amorphous In-Zn oxide (In:Zn = 1:1), O atom (bonded to 3 In and 1 Zn; 2.44 Å from the defect) at an O vacancy with one H 2.3 Å away (charge -1; as H on metal; the missing O was bonded to 1 In and 3 Zn; the metals nearest to the vacant site are In at 1.5 Å, Zn at 1.7 Å, Zn at 1.9 Å, Zn at 2.4 Å and Zn at 3.4 Å); HSE06 on r2SCAN geometries (remark: such values missed their lab check; a learned potential made the glass; it may ionize in a larger cell; metals trap two of the electrons, and in HSE06 such forms are almost never as stable as charge +1; the sign means little, as η is near 1); quadrupole coupling C_Q of ¹⁷O 0.70 MHz
cubic diamond (C), point defect In_C, charge +1, spin 1, about C3v symmetry, nucleus: C with 4 C at 1.52 to 1.54 Å, 3.67 Å from the atom with the most spin, mean of 6 alike; PBEsol on HSE06 geometries; isotropic ¹³C hyperfine coupling a 2.17 MHz; axial ¹³C hyperfine coupling b (A∥ = a + 2b) 0.99 MHz; net spin on the atom (in its Voronoi cell) 0.013 electrons
clean rutile GeO2(110), ordered monolayer of the phosphonic acid C8H19O3P (R-PO(OH)2 → RPO3H* + H*, R = octyl, H* on a surface anion); BEEF-vdW on rev-vdW-DF2 geometries (remark: this kind of calculation missed its lab check; sensitive to the slab's thickness; at one density or more, not every molecule is bonded to the surface; at one density or more, a proton has passed between the heads, so the equation gives their average form); packing density with the lowest energy per molecule (out of 2.8, 3.74 and 4.2) 2.80 molecules/nm²
monoclinic HfO2 [P21/c, #14], N_O–N_O complex, on the O site with 3 Hf neighbours at a mean 2.08 Å and the O site with 3 Hf neighbours at a mean 2.08 Å, net spin 1 μB at charge +3 and 2 μB at charge +2, in a metastable form at charge +3; HSE06 (remark: it has rearranged away from the named sites; the spin is unsure; the host also self-traps holes; such energies were too low in their lab check); vertical emission energy if radiative (hole capture at charge +2) 0.60 eV; vertical photoionization energy (hole release from charge +3) 3.28 eV
a-Ta2O5, one Kr atom, at one cell's lowest site, centred 2.81 Å from the nearest atom of the undisturbed glass, closest contact Kr to O 2.96 Å, at rest; r2SCAN+rVV10 (remark: a learned potential made the glass); harmonic wavenumber of the guest with the glass held still (highest mode) 120 cm-1; harmonic wavenumber of the guest with the glass held still (2nd highest mode) 90 cm-1; harmonic wavenumber of the guest with the glass held still (3rd highest mode) 50 cm-1
bare MgO(100), surface Mg atom (bonded to 4 O, and to F of the adsorbate; 0.1 Å below the adsorbate-free surface's top heavy atom; one of 2 alike) beside the adsorbed product of the step WF6 → WF5* + F*, coverage 0.71 per nm²; PBEsol ΔSCF on r2SCAN+rVV10 geometries (remark: its lab check passed, but had no case like this; the product may have lower forms); core-level Mg 2p3/2 binding-energy shift (relative to the substrate's own line) 1.19 eV
amorphous Ga-Zn oxide (Ga:Zn = 1:2), O atom (bonded to 1 Ga and 3 Zn; 3.27 Å from the defect) at interstitial H (charge -1; as a hydroxyl; nearest metals Zn at 2.4 Å, Zn at 2.4 Å, Ga at 2.5 Å, Zn at 2.9 Å and Zn at 3.1 Å); LAK on r2SCAN geometries (remark: such values missed their lab check; a learned potential made the glass; metals trap two of the electrons, and in HSE06 such forms are almost never as stable as charge +1; includes a lasting rearrangement of the glass); quadrupole coupling C_Q of ¹⁷O -2.72 MHz
cyclo[CH(SiI)CHCHCHCH] on Si-terminated C49-type TiSi2(021) (a < c < b); rev-vdW-DF2 (remark: some starts fell apart, so it may be short-lived); net Bader charge on the adsorbate -1.09 e; work function change on adsorption (one adsorbate per 1.36 nm²) -0.31 eV; highest harmonic wavenumber of the adsorbate 3110 cm-1
gaseous HfCl(OH)3, name: chlorotrihydroxohafnium; binary-encounter-Bethe (BEB) theory on G0W0 levels//ωB97X-D3(BJ) (remark: not checked against measurements); total electron-impact ionization cross section at 100 eV 13.7 Å²; total electron-impact ionization cross section at 200 eV 11.3 Å²; total electron-impact ionization cross section at 500 eV 6.81 Å²; total electron-impact ionization cross section at 1000 eV 4.18 Å²
ZnO, Ag_Zn–Na_Zn complex, charge -1, spin 1/2, about Cs symmetry, nucleus: O with 4 Zn at 1.96 to 1.98 Å, 4.9 Å from the atom with the most spin, mean of 2 alike; DD-PBE0 on HSE06 geometries (remark: sensitive to the k-mesh); isotropic ¹⁷O hyperfine coupling a -2.09 MHz; axial ¹⁷O hyperfine coupling b (A∥ = a + 2b) -1.47 MHz; quadrupole coupling eQVzz/h of ¹⁷O 0.44 MHz; net spin on the atom (in its Voronoi cell) 0.007 electrons
oxidation of the Si–Si bond in the silicon cluster model SiH2F-SiH3 by ClO⁻ in aqueous solution, 3 further explicit waters, etchant at 1 mol/L, multistep oxidation; r2SCAN-D4/SMD//B3LYP-D4 (remark: this method missed its lab check; rough, as its top isn't a saddle; only the oxidant's O transfer was searched, and its Cl transfer may be much faster); Gibbs energy barrier at 25 °C (largest rise from the reactants or any minimum reached first) 38.3 kJ/mol; log10 of the Eyring rate per bond in s⁻¹ (25 °C, 1 mol/L of etchant) 6.1
bare amorphous Al2O3, surface O atom (bonded to 2 Al, and to Zr of the adsorbate; 0.2 Å above the adsorbate-free surface's top heavy atom; one of 2 alike) beside reacted ZrCl4 (split into Cl3Zr (on Al and O) and Cl (on Al)), coverage 0.90 per nm²; r2SCAN ΔSCF on r2SCAN+rVV10 geometries (remark: its lab check passed, but had no case like this; one small patch, and a learned potential made the glass; other products may be lower); core-level O 1s binding energy (from the vacuum level of the adsorbate-free surface, calibrated to one measured line) 537.22 eV; core-level O 1s binding-energy shift (relative to the substrate's own line) 0.35 eV; initial-state part of the O 1s shift (relative to the substrate's own line) 0.66 eV; final-state (screening) part of the O 1s shift (relative to the substrate's own line) -0.31 eV